Simulation summary

| crystal | symmetry | case | functional | remark | result |
|---|---|---|---|---|---|
| polar orthorhombic (Pca21) HfO2 with K on 6.25% of the cation sites and compensating vacancies on 4.69% of the O sites | - | stress-free, one quasi-random Hf30K2O61 cell | DFT (PBEsol) | the polar phase is strongly distorted | direction-averaged clamped-strain static permittivity 23.8; static dielectric tensor component ε11 at fixed strain, with 1 along the long axis a 21.6; b-axis static k value at fixed strain 24.2; static dielectric constant parallel to the polarization axis c at constant strain 25.7 |
| near-interfacial V_O defect containing 2 added H atoms, a-HfO2 on a-SiO2 | - | a-HfO2 side of interface 1, d = 2.7 Å | r2SCAN meta-GGA | one site in one model; this method missed its lab check | O–H separation at charge state +2 0.976 Å; harmonic-approximation O-H stretch wavenumber ν̃ at q = +2 3548 1/cm; anharmonic O-H stretch wavenumber, charge state +2 3330 1/cm; harmonic O–deuterium stretch wavenumber, q = +2 2583 1/cm; O-D local vibrational mode (LVM) frequency with anharmonic correction, charge state +2 2467 1/cm |
| oxygen vacancy with an added sulfur atom near the interface of amorphous Al2O3 deposited on β-Ga2O3(-201) | - | a-Al2O3 side of interface 1, d = 1.1 Å | HSE06 hybrid DFT | one site in one model; this method missed its lab check | isotropic part of the 33S hyperfine tensor at the atom with the largest spin, charge state +1 43.4 MHz |
| a-In-Ga-O (cation ratio In:Ga = 1:5) | - | O atom (bonded to 3 Ga; 3.61 Å from the defect) at an O vacancy holding one H (charge +1; as H on metal; the missing O was bonded to 1 In and 2 Ga; nearest metals Ga at 2.0 Å, In at 2.1 Å, Ga at 3.0 Å, Ga at 3.1 Å and Ga at 3.6 Å) | r2SCAN meta-GGA | not checked against measurements; a learned potential made the glass; without the cell's charged background, about 0.2 eV higher per unit of positive charge; with the core hole its sign may differ | O 1s binding energy shift in the initial-state approximation, relative to the O mean in the pristine film 0.28 eV; initial-state O 1s core-level binding energy shift relative to the same atom in the defect-free structure -0.03 eV |
| a-InGaZnO (In:Ga:Zn = 3:2:1) | - | In atom (with a share of the trapped electrons; neighbours O at 2.11, 2.11, 2.21, 2.45 and 2.50 Å; nearest metal Ga at 3.05 Å; 3.49 Å from the defect) at interstitial H (charge -1; as a hydroxyl; nearest metals Ga at 2.5 Å, In at 2.7 Å, In at 2.9 Å, In at 2.9 Å and In at 3.0 Å) | r²SCAN ΔSCF | not checked against measurements; a learned potential made the glass; it may ionize in a larger cell; metals trap two of the electrons, and in HSE06 such forms are almost never as stable as charge +1; includes a lasting rearrangement of the glass; without the cell's charged background, about 0.2 eV higher per unit of positive charge | In 3d core-level binding energy shift relative to the In average in the defect-free film -0.55 eV |
| monoclinic hafnia | P2_1/c, #14 | F–Ba complex (F_{O}–Ba_{Hf}), 3-fold Hf-coordinated O site, mean distance 2.08 Å, total magnetic moment 0 μB for q = +1 and 1 μB for q = 0 | r2SCAN meta-GGA | one charge is never the lowest (negative U); the host also self-traps holes; such energies were too low in their lab check | vertical photoionization energy for hole emission from charge state +1 4.20 eV |
| germanium | - | N–Al complex (N_{Ge}–Al_{Ge}), at the measured lattice, charge 0, C3v symmetry, local vibrational mode: the 3rd highest of 4, shared by the defect's N and Al, 2-fold degenerate | DFT (PBEsol) | - | harmonic vibrational frequency (64-site supercell, single k-point) 323 1/cm |
| gaseous Sn(allyl)Cl3 | - | name: (allyl)trichlorotin | binary-encounter-Bethe (BEB) theory on Hartree-Fock orbitals with an ωB97M-V threshold | this method missed its lab check | peak total electron-impact ionisation cross-section 19.0 Å² |
| WH2Br3···AlH2Br product complex formed by gas-phase ligand exchange between WHBr4 and AlH3 | - | S = 1/2 | ωB97X-V | - | Hirshfeld fragment charge (first reactant) -0.11 e; fragment spin population of reactant 1 0.98 |
| AbC AcB-stacked antiparallel heterobilayer of MgCl2 on PtS2 | - | stacking notation starts at the bottom, capitals mark anions, common in-plane lattice imposed on the layers | rev-vdW-DF2 | not checked against measurements | perpendicular distance between facing atomic planes of neighbouring layers 3.052 Å; electrostatic potential difference (vacuum above minus vacuum below) 216.0 mV; interlayer shear mode of rigid layers 19.5 1/cm; rigid-layer breathing mode frequency 35.6 1/cm |
| N on O's site near the interface of amorphous Al2O3 on amorphous InGa3Zn2O8 | - | 6.3 Å into the amorphous InGa3Zn2O8 from interface 1, at a site bonded to 1 Ga + 2 In + 1 Zn | HSE06 hybrid DFT | one site in one model | spin-only total magnetic moment of the supercell, charge state -1 0.00 Bohr magnetons; shortest bond distance from the N atom, to a neighbouring Ga, charge state -1 1.914 Å; partial charge of the nitrogen atom from intrinsic atomic orbitals, charge state -1 -1.13 e |
| hexagonal germania | - | Si–Al complex (Si_{Ge}–Al_{Ge}), charge -1, C1 symmetry, local vibrational mode: the 2nd highest of 11, mostly of atoms other than the defect's Si and Al | r2SCAN meta-GGA | may lie within the host's longitudinal optical band | kinetic energy distribution (KED) fraction for the most strongly contributing of 3 O atoms located 1.64 Å from the defect Si 0.39; fraction of the mode's kinetic energy on an O atom 1.64 Å from the defect's Si (2nd largest fraction among 3 such atoms) 0.33; fraction of the mode's kinetic energy on one O atom 1.59 Å from the defect Si atom 0.06; KE(defect Si)/KE(mode) 0.06; KE(O)/KE(mode) for O at 1.64 Å from defect Si (3rd highest ratio of 3 such atoms) 0.03 |
| HCOOH* to HCO* + OH* conversion on an acac-precovered Rh(111) surface (1.3 acac per nm²) | - | 1.57 nm² cell, acac: acetylacetonate | rev-vdW-DF2 | the barrier may be too high, as the path starts above the reactants' lowest state | dTS(C-O), breaking bond 2.02 Å; imaginary frequency of the transition state (magnitude, rigid slab) 248 1/cm; net QTAIM charge on the adsorbate in the transition state -0.58 e; ZPE correction to Ea,fwd -0.05 eV |
| O vacancy filled by one H in amorphous In-Si-Zn oxide, In:Si:Zn atomic ratio 3:1:2 | - | q = +1, d(H–Zn) = 1.62, 2.20 Å, d(H–In) = 2.34 Å, nearest H···O = 2.75 Å | r2SCAN meta-GGA | a learned potential made the glass; this method's wavenumbers just missed their lab check | maximum harmonic vibrational wavenumber of H 1442 1/cm; H Bader charge -0.44 e |
| molybdenum mononitride | Pnma, #62 | Cr_{i} migration, axes b < c < a | RPBE on r²SCAN geometries | not checked against measurements; the perfect host can distort, which makes this less sure | migration energy along [010] 3.52 eV; in-plane (001) migration barrier, upper bound 3.65 eV; upper bound on the migration barrier for three-dimensional diffusion 3.82 eV; highest saddle-point energy along the Cr diffusion path relative to bulk Cr 7.63 eV |
| monoclinic HfO2(001) between Ti3AlC(001) electrodes | - | C atom (bonded to 5 Ti at 2.00 to 2.17 Å; 2.1 Å from the defect's centre; 2.0 Å into the electrode from the electrode's outer plane) at a Ti vacancy (4.1 Å into the electrode from the electrode's outer plane) in a stack | LAK ΔSCF on r²SCAN geometries | atoms' shifts narrowly missed their lab check; one small model of the interface; the stack's own moments are left out | C 1s core-level shift relative to the same atom in the defect-free structure -0.46 eV |